First-principles data

Ca2Ni4InSi3 (P-4m2, #115), point defect V_Si[0] (4-fold site), 30-atom cell, μi = μi(pure element); r2SCAN; formation energy E_f 1.4 eV
Mg8Rh2Au (C2/m); PBEsol; V/N 18 Å³ per atom
Ta4Mo (I4/m, #87); HSE06 (remark: doubtful: it includes the strain energy of another functional's geometry); ΔEf -0.1 eV/atom
Sr2Mn2SnO8 (C2/m, #12); PBEsol; Debye temperature (elastic) 430.5 K
Co2AgAl (P-6m2, #187); PBEsol; longitudinal wave speed cL in a polycrystal 5.189 km/s; polycrystalline transverse sound velocity 2.728 km/s; Debye temperature (elastic) 389.1 K
Sc6In2O (Fm-3m, #225), point defect Si_In, 1 out of 8; r2SCAN; mean density of states in a window of roughly ±0.4 eV centred on EF 1.012 states/eV per atom
Pb2CdSe2Te (P-3m1), neutral Te-on-Pb antisite, 24-atom cell; r2SCAN; mean outward relaxation of the nearest neighbours around the defect -0.040 Å; maximum atomic displacement in the host lattice 0.406 Å
(100) FePdP surface (P4/nmm, #129), thickness t = 7.2 Å; PBEsol; theoretical band gap 0.0 eV